DFT results

Li4Mg3Bi (Im-3m) | DFT-PBE | bulk modulus 28 GPa
Co2Ni2SiGe (Pm) | SevenNet-l3i5 (machine-learned potential) | bulk modulus 180 GPa
Co3Pd (Imm2) | MACE-MPA-0 (machine-learned potential) | bulk modulus 186 GPa
FeCo2Ni (I-4m2) | EAM (force field) | bulk modulus 161 GPa
NiPtAs4 (P21/c) | DFT-PBE | bulk modulus 122 GPa
CoNi2Al3 (P2_1/m) | MEAM (force field) (remark: doubtful: it relaxed to a cell whose proportions differ from the given one's by over 8%) | bulk modulus 155 GPa
Al4P2AsSb (Pmm2) | DFT-PBEsol | bulk modulus 73 GPa
CoPdNi (P3m1) | DFT-PBE | bulk modulus 184 GPa
AgCuCl2 (P3m1) | SevenNet-0 (machine-learned potential) | bulk modulus 43 GPa
La3YO4I4 (I4mm) | PBE+D3(BJ) | bulk modulus 33 GPa
Si5GeC2 (P-42m) | PET-OMAD-S (machine-learned potential) | bulk modulus 127 GPa
monoclinic InTaO4 | DFT-PBEsol | bulk modulus 181 GPa; vs measured: bulk modulus = 179 GPa (wolframite)
Mo4W2CoIr (Pm) | PET-OMat-S (machine-learned potential) | bulk modulus 265 GPa
CuAu-ordered Ga2AsP | PET-OMAD-S (machine-learned potential) | bulk modulus 72 GPa
Ti2InN3 (P-3m1) | DFT-PBEsol | bulk modulus 246 GPa
Hg2SSe (P3m1) | PET-MAD-S 1.6 (machine-learned potential) | bulk modulus 50 GPa